Calculated properties

formula & space group & case & theory & remark & result \\
\hline
Nb11Hf & C2/m & neutral missing niobium atom (v_Nb) (site 3 of 5), 36-atom cell & r2SCAN meta-GGA & - & density of states N(E) averaged over approximately E_F ± 0.4 eV 1.292 states/eV per atom \\
Ti2BiNaO6 & R3 & neutral bismuth antisite on the sodium site (Bi_Na), 40-atom cell & r2SCAN meta-GGA & doubtful: the moment doesn't fit the electron count, so bands are partly filled on this k-mesh & total magnetic moment per cell 1.333 μ_B; maximum site-projected spin moment 0.243 μ_B \\
La2C2N4ClF & Pm & - & DFT (PBEsol) & - & E_form -1.50 eV per atom \\
GaInSeTe & P6_3mc & two-dimensional structure, 3 layers & rVV10 & - & cleavage energy 0.34 J/m2 \\
ordered W0.0625Mo0.9375 & Cmmm & neutral missing molybdenum atom (v_Mo) (site 1 of 7), 32-atom cell & DFT (PBEsol) & - & density of states N(E) averaged over approximately E_F ± 0.4 eV 0.660 states/eV per atom \\
TaNb5C6 & P-3m1 & Si substituting for C (site 3 of 3), 1 in 24 & DFT (PBEsol) & - & density of states N(E) averaged over approximately E_F ± 0.4 eV 0.347 states/eV per atom \\
Mn2TiGe & Fm-3m & tantalum atom occupying a titanium lattice site (Ta_Ti), 1 in 8 & GAM & doubtful: it includes the strain energy of another functional's geometry & substitution energy 0.65 eV \\
Nb3S4 & P6_3/m & tantalum atom occupying a niobium lattice site (Ta_Nb), 1 in 12 & GFN1-xTB (tight binding) & - & density of states N(E) averaged over approximately E_F ± 0.4 eV 0.891 states/eV per atom \\
PdTi2N & P6_3/mmc & neutral missing titanium atom (v_Ti), 32-atom cell & HSE06 hybrid DFT & - & density of states N(E) averaged over approximately E_F ± 0.4 eV 0.542 states/eV per atom \\
Mn2GeSe4 & I-42m & (101) slab, 10.1 Å film & DFT-LDA & not the ground state & electron affinity 5.17 eV \\
AlPt5 & Cmmm & (010) slab, 11.7 Å film & DFT (PBEsol) & doubtful & density of states N(E) averaged over approximately E_F ± 0.2 eV 0.785 states/eV per atom \\
Al3Ga2PdMg3 & P31m & neutral missing gallium atom (v_Ga), 27-atom cell, from the pure elements & rSCAN & doubtful: it includes the strain energy of another functional's geometry & E_f 1.29 eV \\
Bi2Sb4Se4Te5 & Cm & - & r²SCAN+D3(BJ) & - & volume 31.0 Å3/atom \\
CuYMg11 & C2/m & neutral yttrium antisite on the copper site (Y_Cu), 52-atom cell & r²SCAN+SOC & - & density of states N(E) averaged over approximately E_F ± 0.4 eV 0.448 states/eV per atom \\
Ni8Co3 & C2/m & - & HSE06 hybrid DFT & - & density of states N(E) averaged over approximately E_F ± 0.4 eV 0.356 states/eV per atom; spin polarisation in the vicinity of the Fermi level -43.59 %; maximum site-projected spin moment 2.147 μ_B \\
AuPtFe2 & P4/mmm & (110) slab, 5.7 Å film & rMS-RPBEl & - & net magnetization 1.72 Bohr magnetons per atom \\